{"formula": "germanium-antimony-selenium glass (31 at.% Ge, 14 at.% Sb and 55 at.% Se)", "xc": "r2SCAN+rVV10", "remark": "a learned potential made the glass", "harmonic heat capacity (100 K) [J/(g K)]": 0.216, "harmonic heat capacity (150 K) [J/(g K)]": 0.254, "harmonic heat capacity (200 K) [J/(g K)]": 0.272, "harmonic heat capacity (250 K) [J/(g K)]": 0.282, "harmonic heat capacity (300 K) [J/(g K)]": 0.287, "harmonic heat capacity (400 K) [J/(g K)]": 0.293}
{"formula": "amorphous Sb21Ge10Te59Se10", "xc": "r2SCAN+rVV10", "remark": "a learned potential made the glass", "harmonic heat capacity (500 K) [J/(g K)]": 0.213, "harmonic heat capacity (600 K) [J/(g K)]": 0.214}
{"formula": "Zr-Ta-Ti-O glass (cation ratio Zr:Ta:Ti = 54:24:22)", "xc": "r2SCAN+rVV10", "remark": "a learned potential made the glass", "harmonic heat capacity (100 K) [J/(g K)]": 0.165, "harmonic heat capacity (150 K) [J/(g K)]": 0.256, "harmonic heat capacity (200 K) [J/(g K)]": 0.328, "harmonic heat capacity (250 K) [J/(g K)]": 0.381, "harmonic heat capacity (300 K) [J/(g K)]": 0.421, "harmonic heat capacity (400 K) [J/(g K)]": 0.471}
{"formula": "amorphous Zn69W19Ge12 oxide", "xc": "r2SCAN+rVV10", "remark": "a learned potential made the glass", "harmonic heat capacity (100 K) [J/(g K)]": 0.205, "harmonic heat capacity (150 K) [J/(g K)]": 0.286, "harmonic heat capacity (200 K) [J/(g K)]": 0.345, "harmonic heat capacity (250 K) [J/(g K)]": 0.390, "harmonic heat capacity (300 K) [J/(g K)]": 0.423, "harmonic heat capacity (400 K) [J/(g K)]": 0.467}
{"formula": "IZO glass (In:Zn = 57:43)", "xc": "r2SCAN+rVV10", "remark": "a learned potential made the glass", "harmonic heat capacity (500 K) [J/(g K)]": 0.458, "harmonic heat capacity (600 K) [J/(g K)]": 0.470}
{"formula": "Si₂₅.₉Ca₁₀.₉B₅O₃₄.₄N₂₃.₉ glass", "xc": "r2SCAN+rVV10", "remark": "a learned potential made the glass", "harmonic heat capacity (100 K) [J/(g K)]": 0.250, "harmonic heat capacity (150 K) [J/(g K)]": 0.401, "harmonic heat capacity (200 K) [J/(g K)]": 0.529, "harmonic heat capacity (250 K) [J/(g K)]": 0.635, "harmonic heat capacity (300 K) [J/(g K)]": 0.724, "harmonic heat capacity (400 K) [J/(g K)]": 0.856}
{"formula": "germanium-arsenic-sulfur glass (22 at.% Ge, 41 at.% As and 37 at.% S)", "xc": "r2SCAN+rVV10", "remark": "a learned potential made the glass", "harmonic heat capacity (100 K) [J/(g K)]": 0.245, "harmonic heat capacity (150 K) [J/(g K)]": 0.315, "harmonic heat capacity (200 K) [J/(g K)]": 0.353, "harmonic heat capacity (250 K) [J/(g K)]": 0.376, "harmonic heat capacity (300 K) [J/(g K)]": 0.390, "harmonic heat capacity (400 K) [J/(g K)]": 0.405}
{"formula": "antimony-sulfur glass (21 at.% Sb and 79 at.% S)", "xc": "r2SCAN+rVV10", "remark": "a learned potential made the glass", "harmonic heat capacity (500 K) [J/(g K)]": 0.471, "harmonic heat capacity (600 K) [J/(g K)]": 0.476}